Simulation summary

formula  space group  functional  wavelength at the reflectance minimum [nm]  minimum reflectance of the dip [%]
Li-Sm-Bi compound Li3SmBi2  P-3m1, #164  r2SCAN  520  39
cubic perovskite SrNbO3  -  r2SCAN  510  0.0
ordered CuTe0.25Se0.25S0.5  I-4, #82  r2SCAN  480  8
La-Ir-Pt-Au compound La6Ir2PtAu3  C2/m, #12  r2SCAN  490  27